Calculated properties

Task: estimate the the study of adsorption in HSE06 (starting from r2SCAN's structures) result for the (100) surface of rock-salt ScP (space group Fm-3m) (slab: large).
Answer: adsorption energy of H by HSE06 0.37 eV, adsorption energy of CO by HSE06 -0.50 eV and adsorption energy of H less that of CO by HSE06 0.88 eV